Computed values

PET-OMAD-S (machine-learned potential) predicts that intermetallic Ti3Nb2Al2 in R-3m, no. 166 has a heat of formation of -0.22 eV/atom.
r²SCAN predicts that BaGeAsP in I212121, no. 24 has a heat of formation of -0.71 eV/atom.
r²SCAN gives the hafnium niobium carbide Hf2Nb4C3 in C2/m, no. 12 a heat of formation of -0.67 eV/atom.
r²SCAN predicts that intermetallic VCrMoMn3 in I4/mmm, no. 139 (remark: doubtful) has a heat of formation of 0.17 eV/atom.